{"formula": "In4Bi", "sg": "P-3m1", "xc": "MACE-MPA-0 (machine-learned potential)", "bulk elastic modulus [GPa]": 32}